DFT results

[r²SCAN] scandium indium sulfide Sc2InS in R-3m, (11-20)-oriented surface, 3.5 Å thick film: DOS near E_F (about ±0.2 eV) = 0.980 states/eV per atom
[HISS] Tl2SeI4 in I4/mmm, (101) surface, 11.7 Å film (remark: doubtful: it includes the strain energy of another functional's geometry): specific surface energy = 0.05 J/m2
[PET-OMat-S (machine-learned potential)] FePd2Cu in I4/mmm: mean atomic volume = 13.8 Å³ per atom
[HISS+SOC] magnesium beryllium zinc telluride MgBeZnTe3 in P3m1, (11-20)-oriented surface, 4.2 Å thick film (remark: doubtful: it includes the strain energy of another functional's geometry): specific surface energy = 0.24 J/m2
[BEEF-vdW] Hf-Cu-Zn compound Hf4CuZn in P4/mmm, Ni-for-Cu substitution, 1 out of 4: DOS near E_F (about ±0.4 eV) = 0.685 states/eV per atom
[HSE] Mn-Co compound MnCo3 in R-3m (remark: doubtful: it includes the strain energy of another functional's geometry): formation energy = 0.17 eV per atom
[PET-OMat-S (machine-learned potential)] RhPd8 in I4/mmm: lowest zone-centre optic mode frequency (negative when imaginary) = 112.0 1/cm
[WC] Y-In-Bi compound YInBi2 in P4/mmm, (110)-oriented surface, 8.8 Å thick film: computed band gap = 0.00 eV
[r2SCAN+D4] SrBiO2Cl in P2_1/m, (010)-oriented surface, 8.4 Å thick film: EA = 2.03 eV
[GGA-PBEsol] ordered Ba0.5Sr0.5AgZn in P-3m1, neutral Ag vacancy defect, 24-atom host supercell: DOS near E_F (about ±0.4 eV) = 0.651 states/eV per atom
[r²SCAN] Sr-Fe-Ga compound SrFeGa4 in Pmma, Al-for-Ga substitution (4-fold site), 1 out of 16 (remark: doubtful: a label or description may not fit the structure that was computed): average of the 2 shortest interatomic distances from the doping site = 2.340 Å
[GGA-PBEsol] RbKCd2As2 in P-3m1: formation energy = -0.37 eV per atom
[HSE] CaMgTeSO8 in P3m1: computed band gap = 4.68 eV
[SG4] Mg-In-Bi compound Mg2In5Bi in Pbam, neutral In vacancy defect (site 1 of 3), vs. pure elements, 32 atoms/cell (remark: doubtful: it includes the strain energy of another functional's geometry): formation enthalpy = 0.73 eV
[r²SCAN] Ta-W-Mo compound Ta3W4Mo in R3, neutral Mo vacancy defect, vs. pure elements, 32 atoms/cell: formation enthalpy = 3.68 eV
[r²SCAN] KIBr2 in R-3m: electron band mass = 0.72 m0
[evGW0@PBEsol] Ir4BiAs3S4 in R3: computed band gap = 1.61 eV
[r2SCAN-L] hafnium palladium phosphide HfPd2P2 in P-3m1: DOS near E_F (about ±0.2 eV) = 0.636 states/eV per atom
[r2SCAN+rVV10] ordered W0.5Mo0.5Te2 in Cmm2, 2D form, 3-layer stack (remark: doubtful): electron band mass = 0.42 m0
[HSE12] Hg-Sn-Bi compound HgSnBi2 in R-3m: DOS near E_F (about ±0.2 eV) = 0.480 states/eV per atom, Fermi-surface average of v_F = 11.66 10⁵ m/s
[MACE-MPA-0 (machine-learned potential)] ordered Hg0.75Zn0.25S in Cm: mean atomic volume = 25.2 Å³ per atom
[GGA-PBEsol] Hf6CN5 in C2/m, (100)-oriented surface, 20.3 Å thick film: average nearest-neighbor distance = 2.216 Å, vertical distance between the film's topmost and bottommost nuclei = 18.19 Å, shortest nearest-neighbor distance = 2.097 Å
[HSE] Sr-Pt-Ga compound SrPt4Ga2 in P4_2/mnm, (001)-oriented surface, 10.0 Å thick film: work function φ = 4.14 eV
[GGA-PBEsol] Ag2ZnSnS3Te in P1, Bi-for-Te substitution, 1 out of 5: substitution energy = 0.94 eV
[r²SCAN] hafnium titanium germanide HfTiGe in I4/mmm, (001)-oriented surface, 14.7 Å thick film: average nearest-neighbor distance = 2.708 Å, vertical distance between the film's topmost and bottommost nuclei = 12.17 Å, shortest nearest-neighbor distance = 2.673 Å
[r2SCAN+D3(BJ)] hafnium platinum sulfide HfPt3S8 in C2/m, 2D form, 1L: direction-averaged hole mass m_h (harmonic mean) = 1.112 m0
[r2SCAN+rVV10] Nb3In in Pm-3n, W substituting for In, 1 in 8: substitution energy = -0.33 eV
[OFR2] Sc-Fe-Ag compound Sc2FeAg in P4/mmm, neutral Ag antisite on the Sc site, vs. pure elements, 32 atoms/cell (remark: doubtful: it includes the strain energy of another functional's geometry): formation enthalpy = 1.33 eV
[OFR2] Co5Cu in Pm: DOS near E_F (about ±0.4 eV) = 0.843 states/eV per atom, spin polarization near E_F = -63.08 %, maximum local spin moment = 1.718 μB
[GGA-PBEsol] Ru-Pt compound Ru5Pt in P-6m2: lowest zone-centre optic mode frequency (negative when imaginary) = 72.48 1/cm
[SCAN] ordered KO3I0.5Br0.5 in R3m: computed band gap = 3.29 eV
[GGA-PBEsol] Zr-Co-Ni-Al compound Zr3CoNi2Al3 in P-62m: elastic tensor component C33 = 165.1 GPa, elastic tensor component C44 = 89.59 GPa, ν_VRH = 0.341, polycrystalline P-wave velocity = 5.917 km s⁻¹, v_t (polycrystal) = 2.910 km s⁻¹, Debye temperature derived from elastic moduli = 390.2 K